Simulation summary

compound  symmetry  case  functional  result
Cs₄CdZnSn₂  C2/m  -  r²SCAN  volume 45.6 Å3/atom
HfCo₂Sn  P4₂/mmc  spins alternating (110) planes  GGA-PBEsol  N(E) within ~0.4 eV of EF 0.893 states/eV per atom; largest local magnetic moment (spin contribution) 0.000 μB; ΔE vs. the FM-initialized calculation -1.10 meV per Co atom